DFT results

When cubic silicon(110) on half-Heusler ZrCoBi(110) is calculated with r²SCAN+rVV10, the work per unit area to separate the interface into two free surfaces is 2.44 J m⁻², the smallest cross-interface atomic separation is 2.25 Å and the interface dipole Δ is 1.21 eV.
When cubic iridium(100) on kesterite-type Cu2ZnGeTe4(001) is calculated with r²SCAN+rVV10 (remark: this method failed a lab check: work of separation), the work per unit area to separate the interface into two free surfaces is 2.82 J m⁻².
When orthorhombic disilicon dinitride oxide (110) contacted by orthorhombic titanium monosilicide (210) is calculated with r²SCAN+rVV10 with HSE06 band edges (remark: this method failed a lab check: a barrier's change between two metals on one substrate), the Schottky barrier height for electrons is 3.80 eV and the Schottky barrier height for holes is 2.85 eV.
When an amorphous SiO2/HfO2 stack with an oxide layer whose cations are 75% niobium and 25% vanadium is calculated with r²SCAN (remark: a learned potential made the glass), the gate threshold voltage shift is -0.336 V, the added thickness is 3.45 Å and the energy per cation with respect to the bulk crystalline oxide is 0.009 eV.
We ran r²SCAN with HSE06 band edges on BiGa on a-Al2O3 (remark: a learned potential made the glass; doubtful) and found that its Schottky barrier height for holes is 4.21 eV.
When P-3m1 AgScSe2(10-12) on I4/mmm OsAl2(110) is calculated with r²SCAN+rVV10 with HSE06 band edges, the valence band lineup (film measured from the substrate) is -0.634 eV and the conduction band lineup (film measured from the substrate) is -0.318 eV.
When a trigonal TbAl2Ge2(0001) slab (P-3m1) is calculated with r²SCAN, the surface formation energy is 0.82 J m⁻².
When monoclinic nickel tungstate (010) on monoclinic magnesium tungstate (010) is calculated with r²SCAN+rVV10, the work per unit area to separate the interface into two free surfaces is 1.35 J m⁻², the smallest cross-interface atomic separation is 2.21 Å and the interface dipole Δ is 0.504 eV.
When rhombohedral bismuth(0001) on β-Ta2N(0001) is calculated with r²SCAN+rVV10, the work per unit area to separate the interface into two free surfaces is 2.36 J m⁻², the smallest cross-interface atomic separation is 2.93 Å and the contact potential difference Φ(film) − Φ(substrate) is -0.728 eV.
We ran r²SCAN+rVV10 on P63/m Si3N4(10-10) on P42/mnm MgF2(100), fit 2 and found that its work per unit area to separate the interface into two free surfaces is 1.22 J m⁻², its smallest cross-interface atomic separation is 1.67 Å and its interface dipole Δ is 1.91 eV.
When Pnnm FeP2(010) on C2/m Ga2O3(100) is calculated with r²SCAN+rVV10, the work per unit area to separate the interface into two free surfaces is 0.363 J m⁻², the smallest cross-interface atomic separation is 1.65 Å and the interface dipole Δ is 1.02 eV.
When monolayer WTeS stacked on monolayer MoTeSe is calculated with r²SCAN+rVV10 with HSE06 band edges, the conduction band lineup (top layer measured from the bottom layer) is -0.179 eV.
We ran r²SCAN+rVV10 on trigonal IrGe4(10-11) on tetragonal AlInAs2(100) [zincblende (110)] (remark: this method failed a lab check: work of separation) and found that its work per unit area to separate the interface into two free surfaces is 1.13 J m⁻².
We ran r²SCAN+rVV10 with HSE06 band edges on orthorhombic scandium aluminate (110) contacted by face-centered cubic gold(111) (remark: this method failed a lab check: a barrier's change between two metals on one substrate) and found that its Schottky barrier height for electrons is 3.47 eV and its Schottky barrier height for holes is 3.06 eV.
When a lead(111) coating on titanium dioxide (101) (anatase type) is calculated with r²SCAN+rVV10 (remark: this method failed a lab check: a work of adhesion's change between two substrates), the reversible work per unit area to separate the interface into two free surfaces is 0.440 J m⁻², the metal–substrate work of adhesion Wa (not exceeding 2σ_metal) is 0.441 J m⁻² and the contact angle is 93.0 degrees.
We ran r²SCAN+rVV10 on tetragonal yttrium disilicide (001) on t-HfO2(001) and found that its smallest cross-interface atomic separation is 1.73 Å and its interface dipole Δ is 0.288 eV.